DFT results

Q: What does r2SCAN+rVV10 give for single W atom on suspended graphene with a one-ring pore (six C atoms removed) and N substituted at its 6 rim sites (at its adsorption site) (remark: this method missed its lab check)?
A: The distance of the atom from the monolayer mid-plane is 0.00 Å.

Task: estimate the transition-state theory on optB88-vdW//r2SCAN+rVV10 result for the reaction Ru(EtCp)(dmpd) → Ru(dmpd)* + EtCp* (Ru(EtCp)(dmpd) = (2,4-dimethylpentadienyl)(ethylcyclopentadienyl)ruthenium) at a full inhibitor layer of aniline (bound by aniline → C6H6N* + ½ H2; 4.5 per nm²) on clean (100)-oriented TiN surface (lateral cell area 1.78 nm², under 10 Pa of gas) (remark: not checked against measurements; a structure isn't fully relaxed; a surface atom is drawn up, over an unknown barrier; from a constrained structure, not a true saddle; its electronic state is in doubt; the final products' energy is unknown; with estimated vibrations).
Answer: log10 of the net rate per site in s⁻¹ at 150 °C, for this reaction in the absence of competing ones -59.3, log10 of the net rate per site in s⁻¹ at 250 °C, for this reaction in the absence of competing ones -48.2 and log10 of the net rate per site in s⁻¹ at 350 °C, for this reaction in the absence of competing ones -40.6

Task: estimate the DFT (PBEsol) result for rock salt AlN with Mg on 8.33% of the cation sites and Zr on 8.33% of the cation sites (stress-free, one quasi-random Al40Mg4Zr4N48 cell) (remark: the same calculation in r2SCAN+rVV10 missed its lab check).
Answer: energy relative to the wurtzite-type (B4) structure 137.7 meV per formula unit

Q: What does r2SCAN + defect scattering theory give for a substitutional P impurity (PTa) in Ta (Im-3m, #229)?
A: The Δρ0/c in the dilute limit is 5.69 μΩ cm per at.%.

Q: What does r2SCAN meta-GGA give for Ge (Fd-3m) (under a constant hydrostatic tension of 2 GPa, in shear on (111) along [11-2], other stresses relaxed, stress and strain counted from the hydrostatic state)?
A: The ρv² of the slowest elastic wave under 24.5% shear strain is 7.0 GPa.

Task: estimate the a collision-limit estimate on r2SCAN-D4//PBE0-D3(BJ) result for the gas-phase reaction InF3(PH3) → InF3 + PH3 (remark: not checked against measurements).
Answer: log₁₀ of the upper-bound high-pressure-limit rate coefficient in s⁻¹ at 200 °C 7.3, log₁₀ of the upper-bound high-pressure-limit rate coefficient in s⁻¹ at 300 °C 8.9 and log₁₀ of the upper-bound high-pressure-limit rate coefficient in s⁻¹ at 400 °C 10.1

Task: estimate the LAK on r2SCAN geometries result for a Zn atom (bonded to 5 O; 3.93 Å from the defect) at an O vacancy holding two H (charge +2; as one H on metal and a hydroxyl; the missing O was bonded to 1 In and 2 Ga; nearest metals Ga at 1.9 Å, Ga at 2.1 Å, In at 2.3 Å, Zn at 2.9 Å and Zn at 3.1 Å) in am-InGaZnO4 (remark: such values missed their lab check; a learned potential made the glass; includes a lasting rearrangement of the glass).
Answer: QCC C_Q for Zn-67 19.1 MHz

Q: What does LAK on r2SCAN geometries give for an In atom (bonded to 6 O at 2.02 to 2.41 Å) in a-InZnO (In:Zn = 1:1) (non-defective cell, melt-quench realization 4) (remark: such values missed their lab check, which had only other elements; a learned potential made the glass)?
A: The ¹¹⁵In nuclear quadrupole coupling constant (C_Q) is -337 MHz.

Q: What does r2SCAN meta-GGA give for a single O atom inserted into amorphous Ru50Ta50 (mean over cells, most stable site half filled in equilibrium with ideal triplet O2 gas) (remark: not checked against measurements; a learned potential made the glass)?
A: The log₁₀ P (gas pressure P in bar) at 25 °C is -106.4, the log₁₀ P (gas pressure P in bar) at 100 °C is -83.1 and the log₁₀ P (gas pressure P in bar) at 400 °C is -41.9.

Q: What does r2SCAN meta-GGA give for an O atom (bonded to 4 In; 2.58 Å from the defect) at an O vacancy holding one H (charge -1; as H on metal; the missing O was bonded to 2 In and 1 Ga; nearest metals In at 2.0 Å, In at 2.0 Å, In at 3.4 Å, In at 3.4 Å and In at 3.5 Å) in a-InGaO (In:Ga = 3:1) (remark: such values missed their lab check; a learned potential made the glass; metals trap two of the electrons, and in HSE06 such forms are almost never as stable as charge +1)?
A: The C_Q (e²qQ/h) of ¹⁷O is -1.92 MHz and the electric-field-gradient (EFG) asymmetry η is 0.54.

Q: What does rev-vdW-DF2 give for Ni3N (P6322) (remark: not checked against measurements)?
A: The harmonic ΔG of formation from Ni(s) + N2(g) at 200 °C and 1 bar N2 is 0.079 eV per atom, the harmonic ΔG of formation from Ni(s) + N2(g) at 300 °C and 1 bar N2 is 0.099 eV per atom and the harmonic ΔG of formation from Ni(s) + N2(g) at 400 °C and 1 bar N2 is 0.119 eV per atom.

Task: estimate the rev-vdW-DF2//r2SCAN+rVV10 result for the reaction Hf* + 4 F* → Hf vacancy + HfF4(g) at a top Hf atom (originally bonded to 6 F) on amorphous HfF4 (a-HfF4) (1.39 nm² surface cell) (remark: not checked against measurements; one site of one small amorphous model).
Answer: energy cost of releasing the etch product from the surface into the gas phase 2.23 eV

Q: What does r2SCAN meta-GGA give for a Ga atom (bonded to 4 O at 1.81 to 1.86 Å) (the lower in coupling of 2 such) in a-InGaO (In:Ga = 1:1) (non-defective cell, melt-quench realization 2) (remark: such values missed their lab check; a learned potential made the glass)?
A: The ⁷¹Ga C_Q is -13.3 MHz and the electric-field-gradient (EFG) asymmetry η is 0.59.

Q: What does HSE06//r2SCAN+rVV10 give for the reaction 1/2 H2(g) → H(surface) on In2O3(111) (bixbyite, initially clean) + 6.8 H(ads) per nm² (1.78 nm² surface cell) (remark: not checked against measurements; a rebuilt layer, which a real surface needn't reach; electrons probably enter the slab's conduction band, so it's sensitive to the cell and method; its electronic state is in doubt)?
A: The cumulative average reaction energy up to this coverage, starting from zero is -0.27 eV and the coverage-averaged reaction energy, 4.5 nm⁻² → this coverage is -0.08 eV.

Q: What does rev-vdW-DF2 give for an ordered monolayer of the alkyne C20H38 (R-C≡CH → RCC* + ½ H2, R = octadecyl) on pristine (100) facet of Cu (molecular coverage 3.94 nm⁻², 1 per periodic cell) (remark: this kind of calculation missed its lab check)?
A: The d_SAM (top uncoated-surface atom to top adsorbate atom, excl. H) is 17.6 Å.

Q: What does r2SCAN meta-GGA give for an In atom (neighbours O at 2.06, 2.09 and 2.09 Å; nearest metal Zn at 3.05 Å; 1.82 Å from the defect) with the most spin in its sphere at an O vacancy (charge +1; the missing O was bonded to 1 In, 1 Ga and 2 Zn; nearest metals In at 1.8 Å, Zn at 2.4 Å, Zn at 2.4 Å, Ga at 2.7 Å and Zn at 3.4 Å) in amorphous indium gallium zinc oxide with an atomic ratio of In:Ga:Zn = 1:1:2 (remark: not checked against measurements; a learned potential made the glass; this method's Ga and In couplings were 30 to 70% too small in two measured radicals; the isotropic part lacks core polarization; this form is never the stable one in HSE06)?
A: The Fermi contact term for ¹¹⁵In is 4546 MHz, the weakest principal hyperfine coupling to the indium-115 nucleus is 4438 MHz, the ¹¹⁵In A-tensor principal value (middle by absolute value) is 4439 MHz and the ¹¹⁵In HFCC (largest-magnitude principal component) is 4761 MHz.